DFT results

GaSbSe (Pm, no. 6), (010) surface by r2SCAN meta-GGA => specific surface energy 0.61 J m-2
Ga7Ge2 (C2/m) by r2SCAN meta-GGA => theoretical density 5.72 g/cc, E_hull (compound itself excluded from the hull) 47 meV per atom, cohesive energy 3.02 eV atom⁻¹, density of states at the Fermi level 0.14 per eV per atom